Q: What does DFT-PBEsol give for BaRaPdO3 [C2/c, No. 15]?
A: The average volume per atom is 17.6 A^3/atom.

Q: What does DFT-PBEsol give for SnSiO4 [Pmmm] (remark: without LO-TO splitting)?
A: The ω_max(Γ) is 902 cm-1.

Q: What does DFT-r2SCAN give for MgTlO6I [P312, No. 149] (at a pressure of 4 GPa)?
A: The calculated band gap is 1.10 eV.

Q: What does PBEsol+DMFT give for Cr2MoCo [Fm-3m]?
A: The calculated band gap is 0.00 eV.